r2SCAN+rVV10 gives H2 adsorbed on amorphous TiO2 surface with 4.1 OH groups per nm² after bis(ethylcyclopentadienyl)ruthenium reacts with O-H* to form O-Ru(EtCp)* and release ethylcyclopentadiene (1.46 nm² periodic slab model) (remark: includes a rearrangement of the surface; one patch of a glass that a learned potential made; the adsorbed molecule has a nearly broken bond) a change in the cell's dipole moment on adsorption (positive if its positive end points outward) of 0.06 e Å, a zero-point correction to the adsorption energy, ΔE_ZPE of 0.16 eV and an entropy change upon adsorption within the harmonic approximation, T = 250 °C, p = 1 bar of -126 J/(mol K).

one-shot HSE06 on r2SCAN+rVV10 orbitals and geometries gives a cubic MgO (100) slab model (rock salt, Fm-3m, 8 cation layers, no substrate) (2×2 in-plane cell, uptake of 2 H2O per face per 35 Å²) (remark: not checked against measurements; sensitive to the arrangement of H; the k-mesh can miss a band edge) an E_vac − E_CBM(bulk) averaged over both faces of -0.17 eV.

ωB97M-V//ωB97X-D3(BJ) gives gaseous Mo(NtBu)Br2⁺ (cation of: dibromo(tert-butylimido)molybdenum) a GS spin multiplicity of 2.

LAK on r2SCAN geometries predicts that an In atom (bonded to 5 O at 2.07 to 2.20 Å) in amorphous indium-zinc oxide (1:3 In:Zn) (defect-free, melt-quenched sample 1) (remark: such values missed their lab check, which had only other elements; a learned potential made the glass) has a ¹¹⁵In quadrupole coupling C_Q (eQV_zz/h) of 177 MHz.

r2SCAN-D4/SMD//B3LYP-D4 predicts that the aqueous oxidation of the Si-Si bond of Si(AsH2)(SiH3)(OH)-SiH3 (a cluster model of silicon with arsenic) by HO2⁻ (reactants plus 3 explicit H2O, etchant conc. 1 M, multistep oxidative route) (remark: this method missed its lab check; the change with temperature is unreliable) has a log10 of the Eyring rate constant per bond (s⁻¹) at 80 °C and 1 M etchant of 7.3.

r2SCAN+rVV10 gives a polar o-phase (Pca21) HfO2 (010) film with 6 layers of metal ions and vacuum on both sides (polar axis ∥ c, 1 O removed and 1 NH put in instead at each surface of a 26 Å² cell) (remark: the same calculation in HSE06 missed its lab check; sensitive to the arrangement of H; the k-mesh can miss a band edge) an IP (bulk VBM, average of both sides) of 7.01 eV.

PBEsol gives a substitutional Li atom (LiCo) in hcp Co (remark: the same calculation in RPBE missed its lab check) a P_min, lowest principal value of the elastic dipole tensor P_ij (P > 0 for expansion) of -0.1 eV, an intermediate eigenvalue of the elastic dipole tensor (positive for lattice expansion) of -0.1 eV and a largest principal value of the elastic dipole tensor (positive for lattice expansion) of 0.6 eV.

r2SCAN predicts that selenium replacing tellurium at the intrinsic stacking fault on the (111) plane in ZnTe (#216) (net charge 0 e) has a Bader charge on Se at the site closest to the fault plane of -0.84 e, a shortest interatomic distance from Se at the site adjacent to the fault plane (closest site) of 2.509 Å, a QTAIM charge of Se at a site remote from the fault of -0.83 e, a nearest-neighbor distance of Se far from the fault of 2.506 Å and a relaxation volume at a bulk-like site far from the fault plane of -12.5 Å³.

PBEsol + Boltzmann transport with a constant mean free path predicts that tetragonal LaPt2Ge2 (r2SCAN lattice parameters and atomic positions) (remark: the same calculation in r2SCAN missed its lab check; so anisotropic that a polycrystal's value can lie far from the mean) has a weak-field ordinary Hall coefficient at 295 K with the magnetic field along the a axis of 0.436 ×10⁻¹⁰ m³/C, a 295 K low-field ordinary Hall coefficient (B along c, electrons negative, holes positive) of 0.057 ×10⁻¹⁰ m³/C and an ordinary Hall coefficient R_0 in the weak-field limit at 295 K, averaged over directions (negative for electron-like carriers) of 0.309 ×10⁻¹⁰ m³/C.

r2SCAN+rVV10//rev-vdW-DF2 gives Ir(EtCp)(cod) adsorbed on Ir(111) (cod: 1,5-cyclooctadiene) (remark: the same calculation in rev-vdW-DF2 missed its lab check on binding energies) a harmonic-oscillator adsorption free energy at 10 Pa, 200 °C of -0.24 eV, a harmonic-oscillator adsorption free energy at 10 Pa, 300 °C of 0.05 eV and a harmonic-oscillator adsorption free energy at 10 Pa, 400 °C of 0.33 eV.

r2SCAN predicts that an O atom (bonded to 1 Ga and 3 Zn; 3.39 Å from the defect) at an O vacancy holding one H (charge +1; as H on metal; the missing O was bonded to 2 In and 2 Zn; nearest metals In at 2.2 Å, Zn at 2.3 Å, Zn at 3.2 Å, In at 3.3 Å and Ga at 3.5 Å) in reduced-density amorphous InGaZnO4 (ρ = 5.24 g cm⁻³) (remark: such values missed their lab check; a learned potential made the glass; includes a lasting rearrangement of the glass) has a nuclear quadrupole coupling constant C_Q of ¹⁷O of -2.96 MHz and a quadrupolar asymmetry parameter η_Q of 0.16.

r2SCAN-D4/SMD//B3LYP-D4 with no outer waters gives the aqueous conversion of [Ta(HPO4)(OH)3(H2O)2] (distorted octahedral, singlet, ligand bound by 1 phosphoryl O, protonated at phosphoryl O) to [Ta(HPO4)(OH)3(H2O)] (octahedral, singlet, ligand bound by 2 phosphoryl O, protonated at phosphoryl O) (balanced by liquid water; ligand, in any protonation state: phosphate) (remark: not checked against measurements) a change in standard Gibbs free energy at 25 °C of 0.0 kJ/mol.